First-principles data

r2SCAN meta-GGA gives the (110) surface of Y2ZrSb3 in I4/mmm (12.0 Å film) an electronic DOS in a window of about ±0.2 eV centered on the Fermi energy of 0.324 states/eV per atom.

MS-PBEl predicts that the (110) surface of LaAu2 in Imma (9.8 Å film) has an electronic DOS in a window of about ±0.2 eV centered on the Fermi energy of 0.681 states/eV per atom.